{"formula": "bare Cu(111) surface", "case": "reaction HfCp(NMe2)3 → C11H22HfN3* + H* (by C-H scission; HfCp(NMe2)3 = (cyclopentadienyl)tris(dimethylamido)hafnium) at a full inhibitor layer of benzotriazole (bound by benzotriazole → C6H4N3* + ½ H2; 4.7 per nm²), less one molecule per cell,, at a gas pressure of 10 Pa, in a 1.48 nm² simulation cell", "xc": "transition-state theory on optB88-vdW//r²SCAN+rVV10", "remark": "not checked against measurements; a product has no bond to the surface, and might desorb; the inhibitors move aside, over an unknown barrier; with estimated vibrations", "log10 of the net rate per site in s⁻¹ at 150 °C, ignoring competing reactions": -17.2, "log10 of the net rate per site in s⁻¹ at 250 °C, ignoring competing reactions": -14.4, "log10 of the net rate per site in s⁻¹ at 350 °C, ignoring competing reactions": -12.5}
{"formula": "bare Ru(0001) surface", "case": "reaction HfCp(NMe2)3 → C11H22HfN3* + H* (by C-H scission; HfCp(NMe2)3 = (cyclopentadienyl)tris(dimethylamido)hafnium) at a full inhibitor layer of methanethiol (bound by MeSH → CH3S* + ½ H2; 6.3 per nm²), less one molecule per cell,, at a gas pressure of 10 Pa, in a 1.57 nm² simulation cell", "xc": "transition-state theory on optB88-vdW//r²SCAN+rVV10", "remark": "not checked against measurements; assumes that the H is carried off; the inhibitors move aside, over an unknown barrier; with estimated vibrations", "log10 of the net rate per site in s⁻¹ at 150 °C, ignoring competing reactions": -5.0, "log10 of the net rate per site in s⁻¹ at 250 °C, ignoring competing reactions": -5.4, "log10 of the net rate per site in s⁻¹ at 350 °C, ignoring competing reactions": -5.6}
{"formula": "NH₂/NH-terminated amorphous Si₃N₄ (4.3 NH₂/nm², 4.3 NH/nm²)", "case": "reaction [CHO2]* + MoO2Cl2 → Cl* + [CHO2]MoO2Cl at a full inhibitor layer of HCOOH (bound by HCOOH + NH2* → CHO2* + NH3; 4.3 per nm²), less one molecule per cell,, at a gas pressure of 10 Pa, in a 1.16 nm² simulation cell", "xc": "transition-state theory on r²SCAN+rVV10", "remark": "not checked against measurements; an unconfirmed saddle; its edge-sharing tetrahedra may be unusually reactive; one patch of a glass that a learned potential made; the separated products may be too high; the slab has a lower form; with estimated vibrations", "log10 of the net rate per site in s⁻¹ at 250 °C, ignoring competing reactions": -5.8, "log10 of the net rate per site in s⁻¹ at 400 °C, ignoring competing reactions": -4.4, "log10 of the net rate per site in s⁻¹ at 550 °C, ignoring competing reactions": -3.6}
{"formula": "bare W(110) surface", "case": "reaction CH3O3S* + H2 → MeSO3H + H* at a full inhibitor layer of methanesulfonic acid (bound by MeSO3H → CH3SO3* + ½ H2; 6.1 per nm²), at a gas pressure of 10 Pa, in a 1.48 nm² simulation cell", "xc": "transition-state theory on r²SCAN+rVV10", "remark": "this method missed its lab check on layers' densities and losses; a higher saddle may lie on the way; the loss may only thin the layer", "log10 of the net rate per site in s⁻¹ at 150 °C, ignoring competing reactions": -9.5, "log10 of the net rate per site in s⁻¹ at 250 °C, ignoring competing reactions": -7.1, "log10 of the net rate per site in s⁻¹ at 350 °C, ignoring competing reactions": -5.4, "log10 of the net rate per site in s⁻¹ at 450 °C, ignoring competing reactions": -4.2}
{"formula": "amorphous SiO₂ with a methylated surface, used as a model of SiOCH, having 2.8 Si-CH₃ and 1.4 OH per square nanometer", "case": "reaction O-H* + Ge2H6 → O-GeH2(GeH3)* + H2, at a gas pressure of 10 Pa, in a 1.45 nm² simulation cell", "xc": "transition-state theory on HSE06-D3(BJ)//r²SCAN+rVV10", "remark": "r2SCAN+rVV10 missed its lab check on sticking probabilities; one patch of a glass that a learned potential made; the slab may have a lower form", "log10 of the net rate per site in s⁻¹ at 150 °C, ignoring competing reactions": -16.7, "log10 of the net rate per site in s⁻¹ at 250 °C, ignoring competing reactions": -13.5, "log10 of the net rate per site in s⁻¹ at 350 °C, ignoring competing reactions": -11.3, "log10 of the net rate per site in s⁻¹ at 450 °C, ignoring competing reactions": -9.7}
{"formula": "a-HfO₂ with an OH site density of 6.7 sites/nm²", "case": "reaction O-[C3H9Si]* + Hf(NEtMe)4 → O-Hf(NEtMe)3* + [C3H9Si]NEtMe (Hf(NEtMe)4 = tetrakis(ethylmethylamido)hafnium) at a full inhibitor layer of (dimethylamino)trimethylsilane (bound by SiMe3(NMe2) + H* → SiC3H9* + C2H7N; 2.5 per nm²), at a gas pressure of 10 Pa, in a 1.19 nm² simulation cell", "xc": "transition-state theory on HSE06-D3(BJ)//r²SCAN+rVV10", "remark": "not checked against measurements; one patch of a glass that a learned potential made; with estimated vibrations", "log10 of the net rate per site in s⁻¹ at 150 °C, ignoring competing reactions": -31.4, "log10 of the net rate per site in s⁻¹ at 250 °C, ignoring competing reactions": -26.2, "log10 of the net rate per site in s⁻¹ at 350 °C, ignoring competing reactions": -22.6}
{"formula": "native copper oxide modeled as Cu₂O(100) with 5.6 bridging OH nm⁻²", "case": "reaction HfCl4 → HfCl3* + Cl* at a full inhibitor layer of (dimethylamino)trimethylsilane (bound by SiMe3(NMe2) + H* → SiC3H9* + C2H7N; 2.8 per nm²), at a gas pressure of 10 Pa, in a 1.43 nm² simulation cell", "xc": "transition-state theory on HSE06-D3(BJ)//r²SCAN+rVV10", "remark": "not checked against measurements; a product has no bond to the surface, and might desorb; a surface atom is drawn up, over an unknown barrier; with estimated vibrations", "log10 of the net rate per site in s⁻¹ at 150 °C, ignoring competing reactions": -9.3, "log10 of the net rate per site in s⁻¹ at 250 °C, ignoring competing reactions": -7.8, "log10 of the net rate per site in s⁻¹ at 350 °C, ignoring competing reactions": -6.8}
{"formula": "wurtzite-type CoO(0001) surface with a bridging OH coverage of 5.7 nm⁻² (model of the native oxide of Co)", "case": "reaction HfCl4 → HfCl3* + Cl* at a full inhibitor layer of aniline (bound by aniline + OH* → C6H6N* + H2O; 3.6 per nm²), at a gas pressure of 10 Pa, in a 1.40 nm² simulation cell", "xc": "transition-state theory on rev-vdW-DF2//r²SCAN+rVV10", "remark": "not checked against measurements; from a constrained structure, not a true saddle; its electronic state is in doubt; other bonds change too; the constraint may raise the top; this method nearly closes the oxide's gap; with estimated vibrations", "log10 of the net rate per site in s⁻¹ at 150 °C, ignoring competing reactions": 4.1, "log10 of the net rate per site in s⁻¹ at 250 °C, ignoring competing reactions": 3.9, "log10 of the net rate per site in s⁻¹ at 350 °C, ignoring competing reactions": 3.7}
{"formula": "bare Mo(110) surface", "case": "reaction SiH2(NEt2)2 → SiH(NEt2)2* + H* (SiH2(NEt2)2 = bis(diethylamino)silane) at a full inhibitor layer of aniline (bound by aniline → C6H6N* + ½ H2; 2.6 per nm²), less one molecule per cell,, at a gas pressure of 10 Pa, in a 1.54 nm² simulation cell", "xc": "transition-state theory on r²SCAN+rVV10", "remark": "not checked against measurements; assumes that the H is carried off; with estimated vibrations", "log10 of the net rate per site in s⁻¹ at 150 °C, ignoring competing reactions": 4.3, "log10 of the net rate per site in s⁻¹ at 250 °C, ignoring competing reactions": 4.2, "log10 of the net rate per site in s⁻¹ at 350 °C, ignoring competing reactions": 4.2}
{"formula": "pristine (100) surface of TiN", "case": "reaction MoF6 → MoF6* (between the inhibitors) at a full inhibitor layer of ethanol (bound by EtOH → C2H5O* + ½ H2; 6.7 per nm²), at a gas pressure of 10 Pa, in a 1.78 nm² simulation cell", "xc": "transition-state theory on r²SCAN+rVV10", "remark": "not checked against measurements; each molecule is taken to wait as the bound ion; from a constrained structure, not a true saddle; its electronic state is in doubt; the adsorbed precursor is ionized, so this holds only at about one per cell; the product can fall back, so it assumes a further step that takes 1 s; the top may be a constrained point on the way into the layer; with estimated vibrations", "log10 of the net rate per site in s⁻¹ at 250 °C, ignoring competing reactions": 3.1, "log10 of the net rate per site in s⁻¹ at 400 °C, ignoring competing reactions": 3.9, "log10 of the net rate per site in s⁻¹ at 550 °C, ignoring competing reactions": 1.4}
{"formula": "a-TiO₂ with an OH site density of 4.1 sites/nm²", "case": "reaction C4H9S* → C4H8 + S* + H* at a full inhibitor layer of butanethiol (bound by BuSH + OH* → C4H9S* + H2O; 2.7 per nm²), supercell area of 1.46 nm²", "xc": "transition-state theory on r²SCAN+rVV10", "remark": "this method missed its lab check on layers' densities and losses; one patch of a glass that a learned potential made; other bonds change too; the loss may only thin the layer; with estimated vibrations", "log10 of the net rate per site in s⁻¹ at 150 °C, ignoring competing reactions": -11.4, "log10 of the net rate per site in s⁻¹ at 250 °C, ignoring competing reactions": -6.8, "log10 of the net rate per site in s⁻¹ at 350 °C, ignoring competing reactions": -3.7, "log10 of the net rate per site in s⁻¹ at 450 °C, ignoring competing reactions": -1.4}
{"formula": "AlN(0001), with NH2 on three in four of the top Al atoms and NH3 on the rest, carrying the product of N-H* + RuO4 → N-RuO3(OH)*", "case": "reaction RuO3(OH)* + H2 → RuHO2(OH)2*, at a gas pressure of 10 Pa, in a 1.00 nm² simulation cell", "xc": "transition-state theory on HSE06-D3(BJ)//r²SCAN+rVV10", "remark": "not checked against measurements; other bonds change too; the polar slab has an unscreened field; the product can fall back, so it assumes a further step that takes 1 s; the reference surface relaxed to a lower form; the surface rearranged as it relaxed; with estimated vibrations", "log10 of the net rate per site in s⁻¹ at 150 °C, ignoring competing reactions": -21.2, "log10 of the net rate per site in s⁻¹ at 250 °C, ignoring competing reactions": -16.7, "log10 of the net rate per site in s⁻¹ at 350 °C, ignoring competing reactions": -14.7, "log10 of the net rate per site in s⁻¹ at 450 °C, ignoring competing reactions": -14.1}
{"formula": "a-Al₂O₃ with an OH site density of 7.2 sites/nm²", "case": "reaction O-H* + AlMe2(OiPr) → O-AlMe2* + iPrOH (AlMe2(OiPr) = isopropoxodimethylaluminium) at a full inhibitor layer of (dimethylamino)trimethylsilane (bound by SiMe3(NMe2) + H* → SiC3H9* + C2H7N; 2.7 per nm²), at a gas pressure of 10 Pa, in a 1.11 nm² simulation cell", "xc": "transition-state theory on r²SCAN+rVV10", "remark": "not checked against measurements; from a constrained structure, not a true saddle; one patch of a glass that a learned potential made; the slab has a lower form; the top may be a constrained point on the way into the layer; with estimated vibrations", "log10 of the net rate per site in s⁻¹ at 150 °C, ignoring competing reactions": -2.7, "log10 of the net rate per site in s⁻¹ at 250 °C, ignoring competing reactions": -3.4, "log10 of the net rate per site in s⁻¹ at 350 °C, ignoring competing reactions": -3.8}
{"formula": "a-Ta₂O₅ with an OH site density of 4.7 sites/nm²", "case": "reaction C5H13O3Si* + H2 → C5H14O3Si + H* at a full inhibitor layer of trimethoxy(propyl)silane (bound by Si(nPr)(OMe)3 + H* → SiC5H13O2* + CH4O; 1.6 per nm²), at a gas pressure of 10 Pa, in a 1.27 nm² simulation cell", "xc": "transition-state theory on r²SCAN+rVV10", "remark": "this method missed its lab check on layers' densities and losses; one patch of a glass that a learned potential made; the loss may only thin the layer; the slab has a lower form; with estimated vibrations", "log10 of the net rate per site in s⁻¹ at 150 °C, ignoring competing reactions": -25.3, "log10 of the net rate per site in s⁻¹ at 250 °C, ignoring competing reactions": -18.6, "log10 of the net rate per site in s⁻¹ at 350 °C, ignoring competing reactions": -14.1, "log10 of the net rate per site in s⁻¹ at 450 °C, ignoring competing reactions": -10.9}
{"formula": "bare Pt(111) surface", "case": "reaction RuCp2 → C10H9Ru* + H* (by C-H scission; RuCp2 = bis(cyclopentadienyl)ruthenium), at a gas pressure of 10 Pa, in a 1.07 nm² simulation cell", "xc": "transition-state theory on rev-vdW-DF2//r²SCAN+rVV10", "remark": "this method missed its lab check on sticking probabilities; a higher saddle may lie on the way; assumes that the H is carried off; crowded by its periodic images; its electronic state is in doubt; the adsorbed molecule has a nearly broken bond; with estimated vibrations", "log10 of the net rate per site in s⁻¹ at 150 °C, ignoring competing reactions": 3.5, "log10 of the net rate per site in s⁻¹ at 250 °C, ignoring competing reactions": 4.2, "log10 of the net rate per site in s⁻¹ at 350 °C, ignoring competing reactions": 4.1, "log10 of the net rate per site in s⁻¹ at 450 °C, ignoring competing reactions": 4.1}
{"formula": "hydroxylated monoclinic ZrO2(-111), with 4.5 bridging OH per nm²", "case": "reaction O-H* + Ru(EtCp)2 → O-Ru(EtCp)* + EtCpH (Ru(EtCp)2 = bis(ethylcyclopentadienyl)ruthenium) at a full inhibitor layer of (dimethylamino)trimethylsilane (bound by SiMe3(NMe2) + H* → SiC3H9* + C2H7N; 3.0 per nm²), 1.33 nm² cell, gas at 10 Pa", "xc": "transition-state theory on HSE06-D3(BJ)//r²SCAN+rVV10", "remark": "not checked against measurements; from a constrained structure, not a true saddle; the final products' energy is unknown; with estimated vibrations", "log10 of the net rate per site in s⁻¹ at 150 °C, ignoring competing reactions": -68.5, "log10 of the net rate per site in s⁻¹ at 250 °C, ignoring competing reactions": -55.7, "log10 of the net rate per site in s⁻¹ at 350 °C, ignoring competing reactions": -47.1}